Crystal  Symmetry  Theory  Result
Se1 Zr2  #129  r2SCAN  unscreened plasma energy of free electrons 3.30 eV; least unscreened plasma energy over polarisations 1.78 eV; lowest plasmon 18.29 eV; sunlight absorbed by an opaque piece 50 %; daylight through a 10 nm film 27 %; width of hyperbolic range 0.13 eV
Sr2Pd4Zn3In  P-4m2  r2SCAN  unscreened plasma energy of free electrons 4.51 eV; least unscreened plasma energy over polarisations 3.93 eV; lowest plasmon 9.86 eV; plasmonic quality −ε1/ε2 at 633 nm 0.99; sunlight absorbed by an opaque piece 30 %; daylight through a 10 nm film 38 %